{"compound": "TcPbO3", "space_group": "R-3c", "method": "DFT (r2SCAN)", "cell volume per atom [Å³ per atom]": 12.6}
{"compound": "Al4SiS8", "space_group": "F-43m", "method": "r2SCAN+rVV10", "mass per unit volume [g/cm3]": 2.77, "cohesive energy (E_coh) [eV atom⁻¹]": 4.46}
{"compound": "AgBe2AlS4", "space_group": "I-4", "method": "DFT (r2SCAN)", "elastic shear modulus [GPa]": 40, "modulus of elasticity [GPa]": 104}
{"compound": "HgBrCl", "space_group": "Pnma", "experiment": "HgBrCl (phase not stated): density 5.72 g/cm³", "method": "r2SCAN+rVV10", "mass per unit volume [g/cm3]": 6.06, "E_compound − E_competing phases [meV atom⁻¹]": 9, "cohesive energy (E_coh) [eV atom⁻¹]": 1.86}
{"compound": "IrAl5Ga2O12", "space_group": "P-1", "system": "start: r²SCAN", "method": "GW (G0W0@r2SCAN)", "computed band gap [eV]": 4.14}
{"compound": "Zr9Hf3O4(01-12) surface", "space_group": "R32", "method": "DFT (r2SCAN)", "surface formation energy [J m⁻²]": 2.08}
{"compound": "IrGa2Cu3O6(010) surface", "space_group": "C2/m", "system": "on: cation", "method": "DFT (r2SCAN)", "adsorption energy E_ads of CO on a surface metal or metalloid cation [eV]": -0.41, "adsorption energy E_ads of H2O on a surface metal or metalloid cation [eV]": -1.04, "E_ads(CO) − E_ads(H2O) on a metal or metalloid ion [eV]": 0.64}
{"compound": "Ti3TaAl2", "space_group": "P-6m2", "method": "DFT (r2SCAN)", "bulk modulus B [GPa]": 137}
{"compound": "Fe3Mn3As2P", "space_group": "P-62m", "method": "DFT (r2SCAN)", "magnetic moment per atom [μ_B/atom]": 1.56}
{"compound": "ZnInGa2AsS4", "space_group": "P1", "method": "r2SCAN+rVV10", "bulk modulus B [GPa]": 45}
{"compound": "Ir4Re3", "space_group": "P63/m", "method": "DFT (r2SCAN)", "computed band gap [eV]": 0.00}
{"compound": "CaHg3Cd3O7HCl", "space_group": "C2/m", "method": "r2SCAN+rVV10", "mass per unit volume [g/cm3]": 7.56, "E_compound − E_competing phases [meV atom⁻¹]": 26, "cohesive energy (E_coh) [eV atom⁻¹]": 3.25}
{"compound": "Hg2SO3F4(001) surface", "space_group": "P21", "method": "r2SCAN+rVV10", "VBM depth below vacuum (semi-local functional) [eV]": 8.36, "depth of the conduction band minimum below the vacuum level in semilocal DFT [eV]": 7.01}
{"compound": "FeSc", "space_group": "Pm-3m", "method": "DFT (r2SCAN)", "magnetic moment per atom [μ_B/atom]": 0.74}
{"compound": "Sc27Y3Gd2O48", "space_group": "R-3", "method": "DFT (r2SCAN)", "mass per unit volume [g/cm3]": 4.29, "E_compound − E_competing phases [meV atom⁻¹]": 27, "cohesive energy (E_coh) [eV atom⁻¹]": 7.14}
{"compound": "NbMo4ReSi2", "space_group": "P-4m2", "system": "interstitial H", "method": "DFT (r2SCAN)", "binding energy for single-H insertion [eV]": -0.98, "relaxation volume of one H interstitial [Å3]": 3.4, "change in the cell's net magnetic moment due to a single hydrogen interstitial [Bohr magnetons]": 0.00}